Rh6HoGeSi3(10-11) surface in P-6m2 was studied in BEEF-vdW, on RPBE's structures, where its E_ads of CO (BEEF-vdW) equals -1.71 eV.

Within BEEF-vdW, on RPBE's structures, the (101) surface of Pt2Ge in I4/mmm (slab: large) is found to have an E_ads of CO (BEEF-vdW) of -1.13 eV.

Within BEEF-vdW, on RPBE's structures, the (001) surface of TaMo7 in Immm is found to have an E_ads of CO (BEEF-vdW) of -1.81 eV.